Compound	Symmetry	System	Method	Result
NiRhRu4	P3m1, no. 156	at 7.5 GPa	DFT (r2SCAN)	electronic DOS in a window of about ±0.2 eV centered on the Fermi energy 0.950 states/eV per atom
GaFe6Ge	P-6m2, no. 187	-	SevenNet-l3i5 (machine-learned potential)	V/N 12.2 Å³/atom